Calculated properties

| formula | space group | system | method | remark | surface formation energy [J m⁻²] |
|---|---|---|---|---|---|
| ordered Mg0.5Zn0.5Cl2 | P2/m | (102) slab | r2SCAN meta-GGA | - | 0.12 |
| TiVO3 | R-3 | (01-12) surface | r2SCAN+U | - | 1.38 |
| CsScTe2 | R-3m | (10-17) slab | r2SCAN+rVV10 | - | 0.38 |
| CdNiO3 | R-3 | (0001) slab, without spin polarization | r2SCAN+U | - | 0.70 |
| TiNiSb | P63mc | (10-13) surface, no spin | r2SCAN+rVV10 | - | 1.61 |
| La3Ti2Ge4N11 | P42bc | (101) slab | r2SCAN meta-GGA | may be polar | 1.49 |
| Fe2CoAl | Immm | (001) slab | r2SCAN meta-GGA | - | 2.34 |
| MgTa4O11 | C2 | (001) slab | r2SCAN meta-GGA | - | 1.73 |
| Nb4SeS3 | P-6m2 | (21-30) surface | GGA-PBEsol | - | 1.32 |
| Ni14GaAs | P4/mmm | (101) slab | r2SCAN meta-GGA | - | 1.79 |
| cubic Th3P4-type Ti3N4 | - | (211) slab | r2SCAN meta-GGA | - | 1.55 |
| Zr5Al3C | P63/mcm | (11-21) slab | r2SCAN meta-GGA | - | 1.95 |